First-principles data

CuAg2SbTe4 (I-42m)
functional: BEEF-vdW
average DOS within approximately ±0.2 eV of the Fermi level: 0.512 states/eV per atom

Zn4GeSb3 (Pm-3m)
functional: PBEsol
remark: doubtful
average DOS within approximately ±0.2 eV of the Fermi level: 0.443 states/eV per atom

Li4BaGeSi2 (P4/mmm)
functional: PBEsol
average DOS within approximately ±0.2 eV of the Fermi level: 0.522 states/eV per atom
modulus of rigidity (Hill average): 16.02 GPa
aggregate Young's modulus Y (VRH): 40.93 GPa
elastic stiffness c11: 57.66 GPa
elastic stiffness c12: 24.28 GPa
elastic stiffness c13: 18.61 GPa

intermetallic FeCo3Pd (Imm2)
functional: HSE06
average DOS within approximately ±0.2 eV of the Fermi level: 0.340 states/eV per atom
spin polarisation of the electronic states near the Fermi level: -42.97 %
largest local spin magnetic moment μ_spin: 3.233 Bohr magnetons

intermetallic Ru4CoNi3 (Imm2)
functional: vdW-DF
average DOS within approximately ±0.2 eV of the Fermi level: 1.173 states/eV per atom
spin polarisation of the electronic states near the Fermi level: -4.41 %
largest local spin magnetic moment μ_spin: 0.942 Bohr magnetons

intermetallic Co3Ni4 (R3), [1-100]–[0001] shear strain: +3%
functional: OFR2
average DOS within approximately ±0.2 eV of the Fermi level: 1.075 states/eV per atom
spin polarisation of the electronic states near the Fermi level: -72.10 %
largest local spin magnetic moment μ_spin: 1.705 Bohr magnetons

Au7Ni2 (P-31m)
functional: PBEsol
remark: doubtful: the average over energy may be far from the value at the Fermi level itself, and can even change the other way
average DOS within approximately ±0.2 eV of the Fermi level: 0.610 states/eV per atom

ε-Cu3Sn (Pmmn)
functional: PBEsol
average DOS within approximately ±0.2 eV of the Fermi level: 0.265 states/eV per atom

Mg6SnAl (P4/mmm), +1.5% biaxial strain in the (100) plane
functional: LDA (VWN)
average DOS within approximately ±0.2 eV of the Fermi level: 0.426 states/eV per atom

intermetallic TiNi2Pt (P4/mmm), (001) biaxial strain, ε = -3%
functional: PBEsol
remark: doubtful: the average over energy may be far from the value at the Fermi level itself, and can even change the other way
average DOS within approximately ±0.2 eV of the Fermi level: 0.227 states/eV per atom

intermetallic AuAg4 (I4/m)
functional: WC
average DOS within approximately ±0.2 eV of the Fermi level: 0.267 states/eV per atom

SrMoO3 (strontium molybdenum oxide) (Imma)
functional: HSE06
remark: doubtful
average DOS within approximately ±0.2 eV of the Fermi level: 0.344 states/eV per atom

Nb5W4Ta (P4/mmm)
functional: PBEsol
average DOS within approximately ±0.2 eV of the Fermi level: 0.788 states/eV per atom
elastic stiffness c11: 367.3 GPa
elastic stiffness c12: 170.6 GPa
elastic stiffness c13: 171.4 GPa
elastic stiffness c33: 352.0 GPa

MnBiO3 (Pm-3m)
functional: SCAN
average DOS within approximately ±0.2 eV of the Fermi level: 0.191 states/eV per atom
spin polarisation of the electronic states near the Fermi level: 23.24 %
largest local spin magnetic moment μ_spin: 3.577 Bohr magnetons
experiment: MnBiO3 (monoclinic perovskite, C2): ordered moment 3.2 μB (for Mn, 20 K, neutron powder diffraction)

Nb6NiPt (Pm-3)
functional: HISS+SOC
average DOS within approximately ±0.2 eV of the Fermi level: 0.699 states/eV per atom

BaY2O2 (barium yttrium oxide) (I4/mmm)
functional: PBEsol
average DOS within approximately ±0.2 eV of the Fermi level: 0.659 states/eV per atom

VS3 (vanadium sulfide) (Cmcm)
functional: rVV10
remark: not the ground state; doubtful: a missing or small moment may come from starting with too little spin, or none
average DOS within approximately ±0.2 eV of the Fermi level: 0.630 states/eV per atom

Pt2TaS3Se3 (Cm)
functional: mBEEF
average DOS within approximately ±0.2 eV of the Fermi level: 0.472 states/eV per atom

SrCu4P3 (strontium copper phosphide) (P4/mmm)
functional: PBEsol
average DOS within approximately ±0.2 eV of the Fermi level: 0.282 states/eV per atom

intermetallic NbCu2 (Fd-3m)
functional: r²SCAN
average DOS within approximately ±0.2 eV of the Fermi level: 0.765 states/eV per atom
spin polarisation of the electronic states near the Fermi level: -16.13 %
modulus of rigidity (Hill average): 72.86 GPa
aggregate Young's modulus Y (VRH): 192.2 GPa
elastic stiffness c11: 282.1 GPa
elastic stiffness c12: 124.3 GPa

intermetallic Sc5Ag4Tl (P4/mmm)
functional: r²SCAN+SOC
remark: doubtful: the average over energy may be far from the value at the Fermi level itself, and can even change the other way
average DOS within approximately ±0.2 eV of the Fermi level: 0.754 states/eV per atom

CsCl-type FeSi
functional: r²SCAN
average DOS within approximately ±0.2 eV of the Fermi level: 0.284 states/eV per atom

intermetallic TiAgAl3 (P3m1)
functional: r²SCAN
average DOS within approximately ±0.2 eV of the Fermi level: 0.586 states/eV per atom

WTiCSi (R3m)
functional: AM05
average DOS within approximately ±0.2 eV of the Fermi level: 0.728 states/eV per atom
average electron speed at the Fermi level: 3.800 10⁵ m/s